Computed values

Formula & Space group & System & Theory & Result \\
\hline
rhombohedral Na2LaO6I & R-3 & N substituting for O (N_O), 1 in 18 & r²SCAN & total magnetic moment per cell 1 Bohr magnetons; maximum local spin moment 0.695 Bohr magnetons \\
CdZnSSe & Pm & (010) surface, 10.1 Å film & r²SCAN & ionization potential (IP) 6.08 eV \\
trigonal TaMo3Se7Te & P3m1 & neutral Te-on-Mo antisite defect (Te_Mo) (site 2 of 3), 36-atom cell & r²SCAN+SOC & density of states within about 0.4 eV of the Fermi energy 0.289 states/eV per atom \\
cubic LiScRhSb & F-43m & neutral Rh-on-Li antisite defect (Rh_Li), 64-atom cell, from the pure elements & r²SCAN+D3(BJ) & formation energy E_f 1.08 eV \\